Calculated properties

Task: estimate the r2SCAN+rVV10 result for Rb4Ce3MnS8 (R-3m, #166).
Answer: average volume per atom 28 A^3/atom

Task: estimate the r2SCAN result for CuAgZn5 (P4/mmm, #123).
Answer: average volume per atom 15 A^3/atom